| Formula | Space group | Case | Method | Remark | Result |
|---|---|---|---|---|---|
| Ba3CrTa2O9 | C2/m | - | r2SCAN+U | - | bulk modulus 142 GPa |
| Na2CuP2O7 | C2/c | - | r2SCAN+U | - | energy of formation -2.26 eV per atom |
| trigonal Sn7In2 | P-31m | - | r2SCAN | - | resistivity times mean free path along worst axis 9.65 ×10⁻¹⁶ Ω m² |
| orthorhombic Sn2Fe3 | Pnma | 119Sn Mössbauer resonance | r2SCAN | - | mean isomer shift against CaSnO3 or SnO2 1.71 mm/s |
| ScPtP | Pnma | - | r2SCAN | metallic, and in good metals electrons carry most of the heat | bulk over shear modulus 2.25; longitudinal sound speed 5.09 km/s; transverse sound speed 2.69 km/s; mean sound speed 3.00 km/s; Debye temperature 356 K; minimum lattice thermal conductivity 0.92 W/(m K) |
| orthorhombic Pu2NiSrN4 | Cmcm | - | r2SCAN | - | field gradient Vzz (Sr) -4.73 ×10²¹ V/m²; field gradient's asymmetry (Sr) 0.34; quadrupole coupling size (Sr) 34.9 MHz; highest NQR line (Sr) 5.76 MHz; field gradient Vzz (Ni) 5.34 ×10²¹ V/m²; field gradient's asymmetry (Ni) 0.45 |
| tetragonal Rb5Cs2O2Br3 | I4/mmm | - | HSE06 | - | calculated band gap 1.95 eV |
| Bi2In2Se5 | P-3m1 | - | r2SCAN+rVV10 | - | interband ε2 (0.5 eV) 35; interband ε2 (0.75 eV) 17; interband ε2 (1 eV) 8.5; interband ε2 (1.25 eV) 9.3; interband ε2 (1.5 eV) 12; interband ε2 (2 eV) 21 |